According to MACE-MPA-0 (machine-learned potential), strontium monoaluminate (space group Fd-3m, No. 227) has a bulk modulus B_0 of 157 GPa.
At the MACE-MPA-0 (machine-learned potential) level, RhNiCd2 (space group P4/mmm) (remark: doubtful: it relaxed to a cell whose proportions differ from the given one's by over 8%) shows a bulk modulus B_0 of 114 GPa.
According to DFT-PBEsol, ZrNi2 (space group Fd-3m) has a bulk modulus B_0 of 183 GPa.
According to PET-OMAD-S (machine-learned potential), Ir2TiAl4 (space group R-3m) has a bulk modulus B_0 of 162 GPa.
At the PET-MAD-S 1.6 (machine-learned potential) level, Hg2CdMgTe4 (space group Pm, No. 6) shows a bulk modulus B_0 of 39 GPa.
At the DFT-PBEsol level, SnNi2Hf2 (space group Cmmm, No. 65) shows a bulk modulus B_0 of 134 GPa.
According to hybrid DFT (HSE06), ordered FeSi0.5Ge0.5 (space group P4/mmm, No. 123) has a bulk modulus B_0 of 258 GPa.
According to MACE-MPA-0 (machine-learned potential), NiIrCaP2 (space group I-4m2, No. 119) has a bulk modulus B_0 of 90 GPa.
At the DFT (r2SCAN) level, cubic distrontium silicide (space group Fm-3m, No. 225) shows a bulk modulus B_0 of 31 GPa.
At the DFT-PBEsol level, Ru4ZrHf3Sb4 (space group P-43m, No. 215) shows a bulk modulus B_0 of 154 GPa.
At the DFT-PBEsol level, ZrHfCO (space group R3m, No. 160) shows a bulk modulus B_0 of 215 GPa.
According to DFT-PBEsol, Ag2CuPt (space group P4mm, No. 99) has a bulk modulus B_0 of 161 GPa.
According to DFT-PBEsol, GaRuY (space group P-62m, No. 189) has a bulk modulus B_0 of 126 GPa.
According to DFT-PBEsol, Zr4Nb2B3C (space group C2, No. 5) has a bulk modulus B_0 of 159 GPa.
According to MACE-MPA-0 (machine-learned potential), CuCdCa (space group P4/nmm, No. 129) has a bulk modulus B_0 of 39 GPa.
According to PET-OMat-S (machine-learned potential), GaCd2LiS4 (space group I-42m, No. 121) has a bulk modulus B_0 of 47 GPa.